| compound | symmetry | system | theory | volume [Å³ per atom] |
|---|---|---|---|---|
| In3As2Sb | Imm2 | - | DFT (PBEsol) | 30.3 |
| Ge1 Sb2 Sn1 Te5 | Cm, #8 | +1% [001] uniaxial strain | DFT (PBE) | 33.5 |